Compound, Space group, Theory, Theoretical E_g [eV]
Ba4MnSb3O12, Im-3m, HSE06 hybrid DFT, 0.00
Sr2Pd4PtSn3, P-4m2, r2SCAN meta-GGA, 0.00
BiRhIrO6, P42nm, HSE06 hybrid DFT, 0.00
Ti4NbN, C2/c, r2SCAN meta-GGA, 0.00
CaCrO(PO4), C2/c, r2SCAN+U, 2.29
Sr2(CN2)F2, P-3m1, HSE06 hybrid DFT, 5.00
NaV2O6H, C2/c, HSE06 hybrid DFT, 4.60
C12H13FO4, P21, HSE06 hybrid DFT, 4.50
NaZr2F8, C2/m, HSE06 hybrid DFT, 0.00
Sr2AmSbO6, P21/c, HSE06 hybrid DFT, 3.00
BaZnIrO5, C2/c, HSE06 hybrid DFT, 1.56
C3H6N4O3, C2/c, HSE06 hybrid DFT, 5.88
Ca5Nb4O15, P-3m1, HSE06 hybrid DFT, 4.04
La2GdV2N6, I4/mmm, HSE06 hybrid DFT, 0.00
Ag2Hg2US6, C2/m, r2SCAN+rVV10, 0.18
NaPuSn2Te4, P2/m, HSE06 hybrid DFT, 1.00